crystal	case	method	remark	result
clean W(110) surface	MoCl5 adsorbed on a full inhibitor layer of trimethoxy(phenyl)silane (bound by SiPh(OMe)3 → SiC9H13O3* + ½ H2; 1.3 per nm²), less one molecule per cell,, A = 1.48 nm² per cell	transition-state theory on optB88-vdW//r2SCAN+rVV10	not checked against measurements; with estimated vibrations	Arrhenius E_des for intact molecular desorption at 400 °C 6.11 eV; base-10 logarithm of the rate constant for desorption of the intact molecule in s⁻¹ at 250 °C -40.2; base-10 logarithm of the rate constant for desorption of the intact molecule in s⁻¹ at 400 °C -27.1; base-10 logarithm of the rate constant for desorption of the intact molecule in s⁻¹ at 550 °C -18.7
bare TiN(100) slab	butylamine adsorbed, A = 1.16 nm² per cell	transition-state theory on optB88-vdW//r2SCAN+rVV10	not checked against measurements	Arrhenius E_des for intact molecular desorption at 250 °C 1.22 eV; base-10 logarithm of the rate constant for desorption of the intact molecule in s⁻¹ at 150 °C 3.4; base-10 logarithm of the rate constant for desorption of the intact molecule in s⁻¹ at 250 °C 6.2; base-10 logarithm of the rate constant for desorption of the intact molecule in s⁻¹ at 350 °C 8.0; base-10 logarithm of the rate constant for desorption of the intact molecule in s⁻¹ at 450 °C 9.4
methylated amorphous SiO2 with 2.8 × 10¹⁴ Si-CH3/cm² and 1.4 × 10¹⁴ OH/cm² (SiOCH model)	bis(cyclopentadienyl)cobalt adsorbed on a full inhibitor layer of (dimethylamino)trimethylsilane (bound by SiMe3(NMe2) + H* → SiC3H9* + C2H7N; 0.7 per nm²), A = 1.45 nm² per cell	transition-state theory on optB88-vdW//r2SCAN+rVV10	not checked against measurements; one patch of a glass that a learned potential made; the slab may have a lower form; with estimated vibrations	Arrhenius E_des for intact molecular desorption at 250 °C 0.66 eV; base-10 logarithm of the rate constant for desorption of the intact molecule in s⁻¹ at 150 °C 8.2; base-10 logarithm of the rate constant for desorption of the intact molecule in s⁻¹ at 250 °C 9.8; base-10 logarithm of the rate constant for desorption of the intact molecule in s⁻¹ at 350 °C 10.8
clean Mo(110) surface	bis(cyclopentadienyl)dihydridomolybdenum adsorbed on a full inhibitor layer of acetic acid (bound by AcOH → C2H3O* + O* + ½ H2; 3.9 per nm²), less one molecule per cell,, A = 1.54 nm² per cell	transition-state theory on optB88-vdW//r2SCAN+rVV10	not checked against measurements; with estimated vibrations	Arrhenius E_des for intact molecular desorption at 250 °C 1.41 eV; base-10 logarithm of the rate constant for desorption of the intact molecule in s⁻¹ at 150 °C 1.7; base-10 logarithm of the rate constant for desorption of the intact molecule in s⁻¹ at 250 °C 4.9; base-10 logarithm of the rate constant for desorption of the intact molecule in s⁻¹ at 350 °C 7.1
a-HfO2 with a surface OH coverage of 6.7 per nm²	methoxo(methyl)bis(methylcyclopentadienyl)hafnium adsorbed on a full inhibitor layer of acetic acid (bound by AcOH + OH* → C2H3O2* + H2O; 6.7 per nm²), A = 1.19 nm² per cell	transition-state theory on ωB97M-V//r2SCAN+rVV10	not checked against measurements; one patch of a glass that a learned potential made; with estimated vibrations	Arrhenius E_des for intact molecular desorption at 250 °C 0.91 eV; base-10 logarithm of the rate constant for desorption of the intact molecule in s⁻¹ at 150 °C 7.9; base-10 logarithm of the rate constant for desorption of the intact molecule in s⁻¹ at 250 °C 10.0; base-10 logarithm of the rate constant for desorption of the intact molecule in s⁻¹ at 350 °C 11.4
bare Cu(111)	tetrakis(dimethylamido)hafnium adsorbed on a full inhibitor layer of 2,2,6,6-tetramethyl-3,5-heptanedione (enol) (bound by Hthd → C11H19O2* + ½ H2; 1.3 per nm²), less one molecule per cell,, 1.48 nm² cell	transition-state theory on rev-vdW-DF2//r2SCAN+rVV10	not checked against measurements; with estimated vibrations	Arrhenius E_des for intact molecular desorption at 250 °C 1.33 eV; base-10 logarithm of the rate constant for desorption of the intact molecule in s⁻¹ at 150 °C 6.4; base-10 logarithm of the rate constant for desorption of the intact molecule in s⁻¹ at 250 °C 9.5; base-10 logarithm of the rate constant for desorption of the intact molecule in s⁻¹ at 350 °C 11.5
clean Ru(0001) surface	triisobutylaluminium adsorbed, A = 1.57 nm² per cell	transition-state theory on r2SCAN+rVV10	-	Arrhenius E_des for intact molecular desorption at 250 °C 3.29 eV; log10 of the pre-exponential for desorption of the adsorbed molecule without reaction, in s⁻¹, at 250 °C 20.2; base-10 logarithm of the rate constant for desorption of the intact molecule in s⁻¹ at 150 °C -18.9; base-10 logarithm of the rate constant for desorption of the intact molecule in s⁻¹ at 250 °C -11.4; base-10 logarithm of the rate constant for desorption of the intact molecule in s⁻¹ at 350 °C -6.4; base-10 logarithm of the rate constant for desorption of the intact molecule in s⁻¹ at 450 °C -2.7
a-Si3N4 surface bearing 4.3 NH2 groups and 4.3 NH groups per nm²	trimethoxy(phenyl)silane adsorbed, A = 1.16 nm² per cell	transition-state theory on r2SCAN+rVV10	not checked against measurements; one patch of a glass that a learned potential made; the reference surface relaxed to a lower form; the slab has a lower form	Arrhenius E_des for intact molecular desorption at 250 °C 0.88 eV; log10 of the pre-exponential for desorption of the adsorbed molecule without reaction, in s⁻¹, at 250 °C 18.5; base-10 logarithm of the rate constant for desorption of the intact molecule in s⁻¹ at 150 °C 8.0; base-10 logarithm of the rate constant for desorption of the intact molecule in s⁻¹ at 250 °C 10.1; base-10 logarithm of the rate constant for desorption of the intact molecule in s⁻¹ at 350 °C 11.4; base-10 logarithm of the rate constant for desorption of the intact molecule in s⁻¹ at 450 °C 12.4
a-Al2O3 with a surface OH coverage of 7.2 per nm²	HfCl4 adsorbed on a full inhibitor layer of (dimethylamino)trimethylsilane (bound by SiMe3(NMe2) + H* → SiC3H9* + C2H7N; 2.7 per nm²), A = 1.11 nm² per cell	transition-state theory on optB88-vdW//r2SCAN+rVV10	not checked against measurements; one patch of a glass that a learned potential made; the slab has a lower form; with estimated vibrations	Arrhenius E_des for intact molecular desorption at 250 °C 0.80 eV; base-10 logarithm of the rate constant for desorption of the intact molecule in s⁻¹ at 150 °C 9.1; base-10 logarithm of the rate constant for desorption of the intact molecule in s⁻¹ at 250 °C 10.9; base-10 logarithm of the rate constant for desorption of the intact molecule in s⁻¹ at 350 °C 12.1
a-TiO2 with a surface OH coverage of 4.1 per nm²	tetrakis(dimethylamido)titanium adsorbed on a full inhibitor layer of bis(dimethylamino)dimethylsilane (bound by SiMe2(NMe2)2 + H* → SiC4H12N* + C2H7N; 2.0 per nm²), A = 1.46 nm² per cell	transition-state theory on rev-vdW-DF2//r2SCAN+rVV10	not checked against measurements; one patch of a glass that a learned potential made; with estimated vibrations	Arrhenius E_des for intact molecular desorption at 250 °C 0.66 eV; base-10 logarithm of the rate constant for desorption of the intact molecule in s⁻¹ at 150 °C 11.0; base-10 logarithm of the rate constant for desorption of the intact molecule in s⁻¹ at 250 °C 12.5
bare Si0.5Ge0.5(100), with buckled dimers (p(2×2))	SiH2Cl2 adsorbed, 1.22 nm² cell	transition-state theory on rev-vdW-DF2//r2SCAN+rVV10	not checked against measurements; a lower, reacted state exists; one random arrangement of the alloy	Arrhenius E_des for intact molecular desorption at 250 °C 0.31 eV; base-10 logarithm of the rate constant for desorption of the intact molecule in s⁻¹ at 150 °C 12.0; base-10 logarithm of the rate constant for desorption of the intact molecule in s⁻¹ at 250 °C 12.7
amorphous Ta2O5 with 4.7 OH per nm²	Hf(NO3)4 adsorbed, 1.27 nm² cell	transition-state theory on optB88-vdW//r2SCAN+rVV10	not checked against measurements; one patch of a glass that a learned potential made; the slab has a lower form	Arrhenius E_des for intact molecular desorption at 250 °C 2.31 eV; base-10 logarithm of the rate constant for desorption of the intact molecule in s⁻¹ at 150 °C -7.1; base-10 logarithm of the rate constant for desorption of the intact molecule in s⁻¹ at 250 °C -1.8; base-10 logarithm of the rate constant for desorption of the intact molecule in s⁻¹ at 350 °C 1.7; base-10 logarithm of the rate constant for desorption of the intact molecule in s⁻¹ at 450 °C 4.3
amorphous WO3 surface bearing 4.1 OH groups per square nanometer, a model of the native oxide on W metal	Mo(C6H6)2 adsorbed, A = 1.46 nm² per cell	transition-state theory on optB88-vdW//r2SCAN+rVV10	not checked against measurements; a structure isn't fully relaxed; an electron probably moves on adsorption; may be too low, as electrons probably enter the slab's coarsely sampled conduction band; one patch of a glass that a learned potential made; the adsorbed molecule is an ion	Arrhenius E_des for intact molecular desorption at 250 °C 1.42 eV; base-10 logarithm of the rate constant for desorption of the intact molecule in s⁻¹ at 150 °C -0.4; base-10 logarithm of the rate constant for desorption of the intact molecule in s⁻¹ at 250 °C 2.9; base-10 logarithm of the rate constant for desorption of the intact molecule in s⁻¹ at 350 °C 5.0; base-10 logarithm of the rate constant for desorption of the intact molecule in s⁻¹ at 450 °C 6.6
Cu native-oxide surrogate, Cu2O(100) with 5.6 bridging OH per square nanometer	tricarbonyl(trimethylenemethane)ruthenium adsorbed on a full inhibitor layer of 3-hexyne (bound by hexyne + H* → C6H11*; 2.8 per nm²), less one molecule per cell,, A = 1.43 nm² per cell	transition-state theory on HSE06-D3(BJ)//r2SCAN+rVV10	not checked against measurements; with estimated vibrations	Arrhenius E_des for intact molecular desorption at 250 °C 0.79 eV; base-10 logarithm of the rate constant for desorption of the intact molecule in s⁻¹ at 150 °C 8.2; base-10 logarithm of the rate constant for desorption of the intact molecule in s⁻¹ at 250 °C 10.0; base-10 logarithm of the rate constant for desorption of the intact molecule in s⁻¹ at 350 °C 11.2